Calculated properties

Crystal	Symmetry	Theory	Remark	Alloy formation enthalpy from the C2/m parent compounds Pb2Ti4O9F2 and Pb2Ti4O9Cl2 [meV/atom]
Pb2Ti4O9ClF	Cm	r²SCAN	doubtful: the cell and its end members may not have kept one structure	-1.842